First-principles data

- polar orthorhombic HfO₂ [Pca2₁, #29], C_O-Zr_Hf complex, charge -1, spin 1/2, on the O site with 4 Hf at a mean 2.18 Å, about C1 symmetry, nucleus: C with 3 Hf at 2.13 to 2.22 Å and 1 Zr at 2.19 Å, part of the defect and with the most spin: r2SCAN on HSE06 geometries (remark: this charge is never the stable one; the electron may be partly the host's own) ∫(ρ↑ − ρ↓) dV over the atom's Voronoi cell 0.657 electrons